First-principles data

[DFT-PBEsol] bcc molybdenum(001) surface, thickness t = 9.4 Å: surface energy γ = 3.6 J m⁻²; vs lab value: Mo (bcc, Im-3m): mean surface energy = 2.2 J/m²
[DFT-PBE] N2VW (P-6m2, hexagonal): second-order elastic constant C13 = 176.8 GPa, second-order elastic constant C33 = 797.3 GPa, second-order elastic constant C44 = 184.0 GPa, isotropic Poisson ratio (VRH) = 0.237, polycrystalline P-wave velocity = 7.541 km/s, transverse acoustic velocity vT in polycrystalline form = 4.429 km/s
[DFT-PBEsol] cubic Laves phase SrPd2 (Fd-3m), Ag substituting for Pd, 1 in 16: substitutional energy = 0.5 eV
[WC] alpha-CrO4Sr2 (I4/mmm, tetragonal): magnetic moment per atom = 0.3 μB per atom
[optB88-vdW] AgAu4CuSn6 (R3) (remark: doubtful: it includes the strain energy of another functional's geometry): formation energy from the elements = -0.1 eV/atom
[PBE+D3] CK(100) surface (Immm, orthorhombic), thickness t = 11.7 Å: calculated E_gap = 3.0 eV
[r2SCAN+D3(BJ)] Al2SeTe (P3m1, trigonal), I replacing Te (I_Te) (site 1 of 2), substitution level 1/8: net spin magnetization integrated over the cell = 1 μ_B, largest local spin magnetic moment μ_spin = 0.061 μ_B
[PBE+D3(BJ)] Na2H6SnO6 (R-3), sheet, 1 layer: CBM depth below vacuum = 2.1 eV